We ran DFT (r2SCAN) on the (110) tetragonal Ti2Ru3Ni2Al3 surface [P4mm] (8.5 Å thick) and found that its surface energy is 2.23 J/m².
When the (10-11) trigonal MgZn2N2 surface [P-3m1] (5.1 Å thick) is calculated with hybrid DFT (HSE06), the surface energy is 1.01 J/m².